{"compound": "reaction ZrCp2Cl2* + Al(CH3)3* → ZrCp2Cl* + Al(CH3)3Cl* on Al-terminated D023-ZrAl3(110)", "method": "optB88-vdW//rev-vdW-DF2", "remark": "the same calculation in rev-vdW-DF2 missed its lab check; the path may rise further; only an estimate, as no saddle converged", "activation barrier from the separately adsorbed reactants [eV]": 0.40}